AlB5As6 in P-6m2, #187 by PBE+D3(BJ) → ρ 3.835 g/cm^3, average nearest-neighbor distance ⟨d_NN⟩ 2.035 Å, unit-cell parameter a 3.525 Å, lattice parameter c 21.36 Å, average of the 3 shortest interatomic distances from the As site 2.035 Å